DFT results

Calculations on the (11-20) facet of hexagonal C1 Sc1 Sn1 Zr1 (P-6m2) (d_slab = 5.0 Å) with r2SCAN+D3(BJ)-ATM yield an electronic DOS in a window of about ±0.2 eV centered on the Fermi energy of 0.672 states/eV per atom.
With HSE06, we obtain for the (101) surface of Ti5In4Al (P4/mmm) (5.8 Å film) an electronic DOS in a window of about ±0.2 eV centered on the Fermi energy of 0.589 states/eV per atom.
Calculations on the (100) facet of orthorhombic Cu1 Pt2 (Pnma) (d_slab = 7.6 Å) with PBEsol yield an electronic DOS in a window of about ±0.2 eV centered on the Fermi energy of 1.016 states/eV per atom.
With HSE06+D3(BJ), we obtain for monoclinic Se6 Sn1 Ta1 Zr1 (Cm) an electronic DOS in a window of about ±0.2 eV centered on the Fermi energy of 0.195 states/eV per atom.
With HSE06, we obtain for a (110) film of Ta4WRu (about 9 Å thick) an electronic DOS in a window of about ±0.2 eV centered on the Fermi energy of 0.528 states/eV per atom.
Calculations on a sheet of tetragonal Nb3 Se2 (I4/mmm) (3-layer) with LDA yield an electronic DOS in a window of about ±0.2 eV centered on the Fermi energy of 0.396 states/eV per atom.
Calculations on a sheet of alpha-TiCl3 (2-layer) with rev-vdW-DF2 yield an electronic DOS in a window of about ±0.2 eV centered on the Fermi energy of 0.689 states/eV per atom, a spin polarisation near the Fermi level of 99.91 % and a largest on-site spin moment of 0.835 Bohr magnetons.
Calculations on the (010) facet of monoclinic As4 Ca3 Zn2 (C2/m) (d_slab = 8.2 Å) with PBEsol yield an electronic DOS in a window of about ±0.2 eV centered on the Fermi energy of 0.223 states/eV per atom.